Calculated properties

crystal  functional  remark  result
amorphous Sn0.58Zn0.28Ga0.14O1.65  r2SCAN+rVV10  a learned potential made the glass  mass density (ρ) 6.149 g/cm³; elastic modulus (E) 121 GPa; average cation CN 5.27; average bond length 2.028 Å; formation energy -1.75 eV/atom
amorphous S0.76As0.18Te0.06  r2SCAN+rVV10  a learned potential made the glass  mass density (ρ) 2.757 g/cm³; elastic modulus (E) 11.3 GPa; average coordination number 2.19; average bond length 2.220 Å; formation energy 0.0416 eV/atom
amorphous Ge0.43Se0.43Sn0.14  r2SCAN+rVV10  a learned potential made the glass  mass density (ρ) 5.195 g/cm³; elastic modulus (E) 38.8 GPa; average coordination number 3.16; average bond length 2.574 Å; formation energy -0.136 eV/atom
amorphous Ti0.5Zr0.32Hf0.18Ox  r2SCAN+rVV10  a learned potential made the glass  mass density (ρ) 5.442 g/cm³; elastic modulus (E) 127 GPa; average cation CN 6.12; average bond length 2.040 Å; formation energy -3.49 eV/atom
amorphous Fe0.68Co0.16P0.11Y0.05  r2SCAN meta-GGA  a learned potential made the glass  mass density (ρ) 7.214 g/cm³; average bond length 2.617 Å; formation energy -0.0748 eV/atom
amorphous Ge23As22Ga16Se39  r2SCAN+rVV10  a learned potential made the glass  mass density (ρ) 4.787 g/cm³; elastic modulus (E) 33.9 GPa; average coordination number 3.16; average bond length 2.459 Å; formation energy -0.230 eV/atom
amorphous Se0.48S0.32As0.2  a learned potential  -  mass density (ρ) 3.524 g/cm³; atomic number density ρ0 33.61 atoms/nm³; average coordination number 2.204
amorphous In0.38Sn0.24Al0.21Hf0.17O1.7  r2SCAN+rVV10  a learned potential made the glass  mass density (ρ) 6.612 g/cm³; elastic modulus (E) 129 GPa; average cation CN 5.64; average bond length 2.065 Å; formation energy -2.41 eV/atom
amorphous Hf0.65Al0.27Si0.08O1.86  r2SCAN+rVV10  a learned potential made the glass  mass density (ρ) 7.505 g/cm³; elastic modulus (E) 143 GPa; average cation CN 5.68; average bond length 2.010 Å; formation energy -3.53 eV/atom
amorphous Al36Hf34Zr30 oxide  r2SCAN+rVV10  a learned potential made the glass  mass density (ρ) 6.315 g/cm³; elastic modulus (E) 152 GPa; average cation CN 5.75; average bond length 2.029 Å; formation energy -3.54 eV/atom
amorphous Al0.56Si0.3P0.14O1.79  r2SCAN+rVV10  a learned potential made the glass  mass density (ρ) 2.623 g/cm³; elastic modulus (E) 91.1 GPa; average cation CN 4.21; average bond length 1.710 Å; formation energy -2.98 eV/atom
amorphous Fe61B22P17  r2SCAN meta-GGA  a learned potential made the glass  mass density (ρ) 6.683 g/cm³; average coordination number 11.2; average bond length 2.416 Å; formation energy -0.0876 eV/atom